Simulation summary

HISS run on Na2PtSe2 (space group Cmc21), (100) surface, 3.7 Å film finished: conduction band minimum below the vacuum level = 2.77 eV
HISS+SOC run on As2 Ga1 In1, (110)-cut slab, ~8 Å thick, outermost As replaced by P finished: conduction band minimum below the vacuum level = 3.81 eV
HSE run on I3 K2 Na1 (space group Immm), (100) facet, film thickness 9.5 Å finished: conduction band minimum below the vacuum level = 1.83 eV
r²SCAN run on As2 Ge1, point defect Ge_As^0 (site 4 of 4) in a sheet, 48-atom host supercell finished: conduction band minimum below the vacuum level = 4.82 eV